Calculated properties

formula; case; functional; remark; result
diamond-cubic Ge; interstitial zinc (Zn_i), at the measured lattice, charge +1, spin 1/2, about Td symmetry, nucleus: Ge with 4 Ge at 2.45 Å, 7.36 Å from the atom with the most spin, mean of 4 alike; hybrid DFT (HSE06); "probably depends on the cell's size; the isotropic part lacks core polarization"; "germanium-73 hyperfine tensor eigenvalue closest to zero -1.51 MHz; germanium-73 hyperfine tensor eigenvalue with the middle absolute value -1.51 MHz; ⁷³Ge principal hyperfine coupling constant (largest in magnitude) -1.61 MHz"
elementary step Ru(cymene)(chd)(ads) → Ru(cyclo[C(CH(CH2)(CH3))CHCHC(CH3)CHCH])(chd)(ads) + H(ads) on Ru(10-15) at a CO precoverage of 5.9 nm⁻²; 1.69 nm² cell, chd: 1,3-cyclohexadiene, cymene: p-cymene; harmonic transition-state theory on rev-vdW-DF2; "this method missed its lab check on clean surfaces' barriers; an adsorbate's ring lies on the surface, and has nearly left its metal; may be too fast, as any rise to the separated fragments isn't counted"; "log10 of the forward rate constant in s⁻¹ at 200 °C 5.7; log10 of the forward rate constant in s⁻¹ at 300 °C 6.9; log10 of the forward rate constant in s⁻¹ at 400 °C 7.8"